Computed values

According to GW (G0W0@LDA), LiF (Fm-3m) has a theoretical E_g^dir of 13.57 eV. Measurements on LiF (Fm-3m) find a band gap of 14.0 eV (approximate value). According to HSE06, Cs4P2S5 (Cm) has a theoretical E_g^dir of 3.107 eV. At the PBE level, Ag4AlVO6 (F222) shows a theoretical E_g^dir of 0.208 eV. At the HSEsol level, zinc-blende SiGe (F-43m) shows a theoretical E_g^dir of 2.426 eV. According to TPSS, In4Se3S (P3m1) has a theoretical E_g^dir of 0.536 eV. At the PBE+D3 level, Ge2CO2 (I-4m2) shows a theoretical E_g^dir of 1.425 eV. According to GW (G0W0@PBE), Li6NBr3 (Fm-3m) (at 16 GPa) has a theoretical E_g^dir of 3.686 eV. According to HSEsol, cubic NbCsO3 has a theoretical E_g^dir of 2.237 eV. According to PBE, Ca2GeO4 (Pbam) has a theoretical E_g^dir of 2.808 eV. At the r2SCANh level, ordered Al0.5InGa0.5O3 (R3) (on the lattice of ScIn2GaO6) shows a theoretical E_g^dir of 2.943 eV. According to vdW-DF-cx, PbGeO2 (P4/nmm) (on the lattice of SnGeO2) has a theoretical E_g^dir of 1.034 eV. At the GW (G0W0@PBE) level, HgTe (P3221) (+1% biaxial strain in the (0001) plane, other dimensions held) shows a theoretical E_g^dir of 1.375 eV. Experimentally, unstrained HgTe (zincblende, F-43m) has a band gap of 0.0 eV (298 K, zero-gap, direct).